First-principles data

Rh2PtGa2 (#164) / r2SCAN / average QTAIM charge of Rh -0.35 e / average QTAIM charge of Pt -0.75 e / average QTAIM charge of Ga 0.73 e
Cs4U3Mo3O20 (#1) / r2SCAN / energy separation between the two highest valence bands 0.07 eV